Calculated properties

CeSF [P4/nmm], +1.5% biaxial strain in the (001) plane | PBEsol+SOC | density of states within about 0.2 eV of the Fermi level 2.371 states/eV per atom | largest spin moment on one atom 0.818 μB | largest orbital moment on one atom, in size 0.970 μB
Pd5CuCd4 [P4/mmm], +3% uniaxial strain along [110] | PBEsol | density of states within about 0.2 eV of the Fermi level 0.293 states/eV per atom | energy relative to the unstrained cell 4.706 meV/atom | uniaxial stress, positive in tension 3.314 GPa
LaMn2Sn2 [I4/mmm] | r2SCAN (remark: not the ground state) | density of states within about 0.2 eV of the Fermi level 0.407 states/eV per atom | spin polarisation near the Fermi level -44.56 % | largest spin moment on one atom 4.031 μB
CrRu3 [Pm-3m], +2.4% uniaxial strain along [001], other dimensions held | PBEsol | density of states within about 0.2 eV of the Fermi level 1.097 states/eV per atom | mean Fermi velocity 4.261 10⁵ m/s | energy relative to the unstrained cell 10.61 meV/atom | uniaxial stress, positive in tension 10.52 GPa
CuGa2S4 [P-3m1], on the lattice of CrGa2S4 | HSE06 | density of states within about 0.2 eV of the Fermi level 0.357 states/eV per atom
GaCdAg$_6$ [P4/mmm] | PBEsol | density of states within about 0.2 eV of the Fermi level 0.304 states/eV per atom
Al$_4$SnFe$_5$ [P4/mmm] | PBEsol | density of states within about 0.2 eV of the Fermi level 1.000 states/eV per atom | spin polarisation near the Fermi level -63.96 % | largest spin moment on one atom 0.760 μB | orbital moment of the most magnetic element 0.036 μB
Au$_2$ClF$_3$ [C2], shear strain of +1.8% between the [001] and [010] directions | rVV10 | density of states within about 0.2 eV of the Fermi level 0.401 states/eV per atom | energy relative to the unstrained cell 0.005 meV/atom | shear stress 0.039 GPa
InSb$_3$Se$_2$Te$_4$ [Imm2] | LDA | density of states within about 0.2 eV of the Fermi level 0.492 states/eV per atom
Sn$_2$Ir [Fm$\bar{3}$m], -1.5% isotropic strain within the (110) plane | LDA | density of states within about 0.2 eV of the Fermi level 0.420 states/eV per atom | mean Fermi velocity 7.554 10⁵ m/s | energy relative to the unstrained cell 4.851 meV/atom | mean in-plane stress, positive in tension -2.721 GPa
ordered PtSe$_{0.5}$S$_{0.5}$ [P4/mmm] | r2SCAN | density of states within about 0.2 eV of the Fermi level 0.473 states/eV per atom | mean Fermi velocity 11.12 10⁵ m/s
AlAuCu$_2$ [P4/mmm], in the Pd$_2$AuAl lattice | AM05 | density of states within about 0.2 eV of the Fermi level 0.280 states/eV per atom | mean Fermi velocity 8.888 10⁵ m/s
Au$_4$Pd$_3$Ti$_2$ [C2/m] | HISS+SOC | density of states within about 0.2 eV of the Fermi level 0.285 states/eV per atom
ZrHfS$_3$ [C2/m], [100] axis strained by +2.4%, remaining dimensions unchanged | MS1 | density of states within about 0.2 eV of the Fermi level 0.451 states/eV per atom
YGdP$_2$ [R$\bar{3}$m], -2.4% isotropic strain within the (0001) plane | PBEsol | density of states within about 0.2 eV of the Fermi level 0.129 states/eV per atom | spin polarisation near the Fermi level 15.40 % | largest spin moment on one atom 6.793 μB | energy relative to the unstrained cell 13.52 meV/atom | mean in-plane stress, positive in tension -4.030 GPa
W$_8$Ta [I4/mmm] | PBEsol | density of states within about 0.2 eV of the Fermi level 0.412 states/eV per atom